Calculations on CsK3H4 in I4/mmm (at 3 GPa) with GGA-PBEsol (remark: without LO-TO splitting) yield a highest Γ-point phonon frequency of 840 cm⁻¹.